Calculations on the (001) surface of orthorhombic SrBaGe3 in Cmcm, No. 63 (film 8.4 angstroms in thickness) with r²SCAN+SOC yield a work function of 3.1 eV. With GGA-PBEsol, we obtain for Mo substituting for Os in GdOs2Si2 in I4/mmm (1 in 10) a substitution energy of 0.9 eV. With BEEF-vdW, we obtain for rhombohedral NiFe8Y2La in R3m, No. 160 (remark: doubtful: the average over energy may be far from the value at the Fermi level itself, and can even change the other way) a density of states within about 0.4 eV of the Fermi level of 1.003 states/eV per atom. With DFT-LDA, we obtain for a neutral Ge monovacancy (VGe) in tetragonal CuMn2Ge in P4/mmm, No. 123 (32-atom cell, μ_i = μ_i(pure element)) (remark: doubtful: it includes the strain energy of another functional's geometry) a formation energy of 3.8 eV. Calculations on the (110) surface of tetragonal Al3Ag in P4/nmm, No. 129 (film 6.1 angstroms in thickness) with r²SCAN+SOC (remark: doubtful: it includes the strain energy of another functional's geometry) yield a surface energy of 1.1 J/m2. Calculations on a neutral Ge monovacancy (VGe) in rhombohedral Ni2FeGeO6 in R3, No. 146 (40-atom cell, μ_i = μ_i(pure element)) with r2SCAN meta-GGA yield a formation energy of 6.3 eV. With GGA-PBEsol, we obtain for a neutral Sc monovacancy (VSc) (site 2 of 5) in monoclinic AlSc7N8 in P2/m, No. 10 (32-atom cell, μ_i = μ_i(pure element)) (remark: doubtful) a formation energy of 9.8 eV. Calculations on Cd incorporated on the Al sublattice (CdAl) in hexagonal AlTi6As2 in P-62m, No. 189 (dopant: Cd, 25%) with v2-sregTM yield a density of states within about 0.4 eV of the Fermi level of 0.707 states/eV per atom. Calculations on the (010) surface of monoclinic Bi6Y5La in C2/m, No. 12 (film 6.7 angstroms in thickness) with GGA-PBEsol yield a work function of 3.9 eV. With HSE06 hybrid DFT, we obtain for vanadium incorporated on the Ti sublattice in tetragonal TiSr3O5 in I4/mcm, No. 140 (1 out of 4) a lattice constant a of 6.906 Å, a lattice constant c of 11.42 Å, a mean distance from the doped site to its 4 nearest neighbours of 1.771 Å and a change in volume per atom of -0.332 %. Calculations on the (10-10) surface of hexagonal Ga3NiRh2Hf3 in P-62m, No. 189 (film 6.1 angstroms in thickness) with GGA-PBEsol yield a work function of 4.1 eV. With GGA-PBEsol, we obtain for orthorhombic Al4Co4Rh2Ru2TiTa3 in Fmm2, No. 42 a computed band gap of 0.0 eV. With r²SCAN-L, we obtain for Fe incorporated on the Sn sublattice (FeSn) in Ruddlesden–Popper Sn2Ba3O7 (1 out of 4) a net spin moment of the cell of 4 μB and a largest spin moment on one atom of 3.188 μB. With r²SCAN+D3(BJ), we obtain for Ag incorporated on the vanadium sublattice (Ag_V) in α-trizinc divanadate (1 out of 4) a substitution energy of 12.6 eV. Calculations on the (110) surface of orthorhombic Y2CaSe4 in Imma, No. 74 (film 14.5 angstroms in thickness) with r²SCAN+rVV10 yield an ionization potential of 5.4 eV. With HSE06 hybrid DFT, we obtain for Cl incorporated on the S sublattice (ClS) in monoclinic Na2KPO3S in Cm, No. 8 (1 out of 4) a substitution energy of 1.0 eV. With TM, we obtain for a neutral Si interstitial (Si_i) in monoclinic AgLa2Si in P2_1/m, No. 11 (32-atom cell, μ_i = μ_i(pure element)) (remark: doubtful: it includes the strain energy of another functional's geometry) a formation energy of -0.5 eV. Calculations on the (11-20) surface of HfZr2TiN4 in P-6m2 (7.7 Å film) with r2SCAN meta-GGA yield a mean distance to the nearest neighbour of 2.111 Å, a distance between the film's outermost nuclei of 6.243 Å and a shortest distance between two atoms of 1.984 Å. Calculations on monoclinic BiAgCuO3 in Pc, No. 7 with GGA-PBEsol (remark: doubtful: the cell and its end members may not have kept one structure) yield an energy of mixing from Ag2BiO3 and Cu2BiO3 in the Pc structure of 21.38 meV/atom. Calculations on Ca3NbVO8 in Cm with MVS yield a hole mass (harmonic mean over directions) of 2.537 m_e. Calculations on rhombohedral SnCaNa2Br6 in R3, No. 146 with LAK yield a computed widest gap near the Fermi level of 3.897 eV and a computed gap between filled and empty levels of 3.897 eV. Calculations on In6Ga2Bi in C2/m with HISS yield a computed band gap of 0.0 eV. With r²SCAN+SOC, we obtain for the (001) surface of monoclinic In3Ag2Au5 in C2/c, No. 15 (film 7.7 angstroms in thickness) a work function of 4.5 eV. Calculations on a (10-10) film of Zn6Zr2Sc (thickness ≈ 13 Å, indexed as {11-20} in the underlying hexagonal cell, Mg substituted for the outermost Zn) with BEEF-vdW yield a density of states within about 0.2 eV of the Fermi level of 0.888 states/eV per atom.